Computed values

| Compound | Space group | Method | Worst-axis ρ0λ [×10⁻¹⁶ Ω m²] | Transport spin polarization Pt [%] |
|---|---|---|---|---|
| NiPd2Pt | P4/mmm | r2SCAN meta-GGA | 6.22 | 11 |
| AlLa4Zn | C2/m | r2SCAN meta-GGA | 25.9 | 13 |